Computed values

PBEsol on HSE06 geometries run on polar orthorhombic HfO2 [Pca2_1, orthorhombic], substitutional strontium impurity at the hafnium site next to a substitutional tantalum impurity at the hafnium site, charge -2, spin 1/2, about C1 symmetry, nucleus: Sr with 8 O at 2.27 to 3.05 Å, part of the defect, 3.7 Å from the atom with the most spin (remark: the electron may be partly the host's own) finished: net spin on the atom (in its Voronoi cell) = 0.000 electrons
PBEsol on HSE06 geometries run on β-Si3N4 [P6_3/m, hexagonal], substitutional cadmium impurity at the silicon site, charge -1, spin 1/2, about Cs symmetry, nucleus: Si with 4 N at 1.64 to 1.77 Å, 3.61 Å from the atom with the most spin, mean of 2 alike finished: net spin on the atom (in its Voronoi cell) = 0.002 electrons
HSE06 hybrid DFT run on 4H-SiC, interstitial platinum atom, 4H polytype, charge -1, spin 1/2, about C1 symmetry, nucleus: Si with 4 C at 1.87 to 1.90 Å and 1 Si at 2.54 Å, 2.54 Å from the atom with the most spin finished: net spin on the atom (in its Voronoi cell) = 0.044 electrons, net s spin on the atom (in its PAW sphere) = 0.003 electrons, net d spin on the atom (in its PAW sphere) = 0.012 electrons
r2SCAN on HSE06 geometries run on cubic Y2O3 [Ia-3], Hf on Y's site next to interstitial H, charge -1, spin 1/2, on the Y site with 6 O at a mean 2.28 Å, about C1 symmetry, nucleus: Y with 6 O at 2.24 to 2.39 Å, 3.81 Å from the atom with the most spin finished: net spin on the atom (in its Voronoi cell) = 0.128 electrons
DD-PBE0 on HSE06 geometries run on sinoite (Si2N2O), substitutional carbon impurity at the nitrogen site next to a nitrogen-on-oxygen antisite defect, charge +1, spin 1/2, about C1 symmetry, nucleus: Si with 1 O at 1.61 Å, 2 N at 1.72 to 1.73 Å and 1 C at 1.89 Å, 2.93 Å from the atom with the most spin finished: net spin on the atom (in its Voronoi cell) = 0.031 electrons
r2SCAN on HSE06 geometries run on cubic diamond (C), substitutional cadmium impurity, charge 0, spin 1, about C3v symmetry, nucleus: Cd with 12 C at 1.89 to 2.57 Å, part of the defect, 1.92 Å from the atom with the most spin finished: net spin on the atom (in its Voronoi cell) = 0.213 electrons
HSE06 hybrid DFT run on Si, substitutional gold impurity next to an interstitial lithium atom, charge -1, spin 1/2, about C1 symmetry, nucleus: Si with 3 Si at 2.32 to 2.36 Å, 1 Au at 2.41 Å and 1 Li at 2.69 Å, 3.81 Å from the atom with the most spin finished: net spin on the atom (in its Voronoi cell) = 0.069 electrons, net s spin on the atom (in its PAW sphere) = 0.004 electrons, net p spin on the atom (in its PAW sphere) = 0.022 electrons, net d spin on the atom (in its PAW sphere) = 0.002 electrons
DD-PBE0 on HSE06 geometries run on zinc blende Si0.5Ge0.5, substitutional tin impurity at the germanium site next to a silicon vacancy defect, an ordered alloy, charge 0, spin 1, about C3v symmetry, nucleus: Si with 4 Ge at 2.40 Å, 6.09 Å from the atom with the most spin, mean of 6 alike (remark: the ground state is unsure; probably depends on the cell's size) finished: net spin on the atom (in its Voronoi cell) = 0.014 electrons
DD-PBE0 on HSE06 geometries run on AlN, substitutional magnesium impurity at the aluminum site next to a substitutional yttrium impurity at the aluminum site, charge +1, spin 1, about C1 symmetry, nucleus: Y with 5 N at 2.14 to 2.83 Å, part of the defect, 2.19 Å from the atom with the most spin finished: net spin on the atom (in its Voronoi cell) = 0.054 electrons
HSE06 hybrid DFT run on GaN, substitutional lithium impurity at the gallium site next to a substitutional scandium impurity at the gallium site, charge 0, spin 1, about Cs symmetry, nucleus: Sc with 4 N at 2.02 to 2.11 Å, part of the defect, 4.61 Å from the atom with the most spin finished: net spin on the atom (in its Voronoi cell) = 0.006 electrons, net p spin on the atom (in its PAW sphere) = 0.002 electrons, net d spin on the atom (in its PAW sphere) = 0.006 electrons
r2SCAN on HSE06 geometries run on beta-Ga2O3 [C2/m, monoclinic], substitutional molybdenum impurity at the gallium site, charge +1, spin 1, on the Ga site with 6 O at a mean 2.00 Å, about C1 symmetry, nucleus: Ga with 4 O at 1.82 to 1.87 Å, 3.4 Å from the atom with the most spin finished: net spin on the atom (in its Voronoi cell) = 0.006 electrons
PBEsol on HSE06 geometries run on GaAs, gallium-on-arsenic antisite defect next to an arsenic vacancy defect, charge 0, spin 1/2, about C1 symmetry, nucleus: Ga with 1 Ga at 2.41 Å and 3 As at 2.45 to 2.50 Å, 2.41 Å from the atom with the most spin finished: net spin on the atom (in its Voronoi cell) = 0.018 electrons
r2SCAN on HSE06 geometries run on A-La2O3, substitutional germanium impurity at the lanthanum site next to the oxygen self-interstitial, charge +2, spin 1/2, about C1 symmetry, nucleus: O with 4 La at 2.35 to 2.41 Å and 1 O at 2.57 Å, 2.57 Å from the atom with the most spin finished: net spin on the atom (in its Voronoi cell) = 0.057 electrons
r2SCAN on HSE06 geometries run on alpha-Al2O3 [R-3c], Ru on Al's site, charge +2, spin 3/2, about C3 symmetry, nucleus: Ru with 6 O at 1.89 to 1.96 Å, part of the defect and with the most spin finished: net spin on the atom (in its Voronoi cell) = 2.003 electrons
r2SCAN on HSE06 geometries run on HfSiO4 [I41/amd], La on Hf's site next to Ti on Hf's site, charge +1, spin 1, about C1 symmetry, nucleus: La with 8 O at 2.31 to 2.46 Å, part of the defect, 4.83 Å from the atom with the most spin finished: net spin on the atom (in its Voronoi cell) = 0.011 electrons
PBEsol on HSE06 geometries run on ordered Hf0.5Zr0.5O2 [Pc, monoclinic], substitutional titanium impurity at the hafnium site next to a substitutional yttrium impurity at the zirconium site, polar orthorhombic phase, Hf and Zr in alternate (001) planes, charge 0, spin 1/2, about C1 symmetry, nucleus: Hf with 7 O at 2.09 to 2.25 Å, 2.11 Å from the atom with the most spin (remark: a lower, rearranged state exists) finished: net spin on the atom (in its Voronoi cell) = -0.004 electrons
DD-PBE0 on HSE06 geometries run on monoclinic ZrO2 [P21/c], N on O's site next to Si on Zr's site, charge 0, spin 1/2, on the O site with 4 Zr at a mean 2.21 Å, about C1 symmetry, nucleus: Si with 3 O at 1.65 to 1.70 Å and 1 N at 1.77 Å, part of the defect, 1.77 Å from the atom with the most spin (remark: this charge is never the stable one) finished: net spin on the atom (in its Voronoi cell) = -0.002 electrons
PBEsol on HSE06 geometries run on α-quartz SiO2 [P3221], Hf on Si's site next to P on Si's site, charge 0, spin 1/2, about C1 symmetry, nucleus: Si with 4 O at 1.60 to 1.63 Å, 3.14 Å from the atom with the most spin (remark: this charge is never the stable one) finished: net spin on the atom (in its Voronoi cell) = 0.011 electrons
HSE06 hybrid DFT run on MgO [Fm-3m], Ti on Mg's site next to a vacancy of Mg, charge +1, spin 1/2, about Cs symmetry, nucleus: Ti with 6 O at 1.87 to 2.11 Å, part of the defect, 4.57 Å from the atom with the most spin (remark: HSE06, which gave the structure, may spread the hole too far) finished: net spin on the atom (in its Voronoi cell) = -0.001 electrons, net d spin on the atom (in its PAW sphere) = -0.001 electrons
DD-PBE0 on HSE06 geometries run on rutile SnO2, substitutional iridium impurity at the tin site, charge +1, spin 1, about D2h symmetry, nucleus: Sn with 6 O at 2.06 to 2.08 Å, 5.87 Å from the atom with the most spin, mean of 4 alike finished: net spin on the atom (in its Voronoi cell) = 0.000 electrons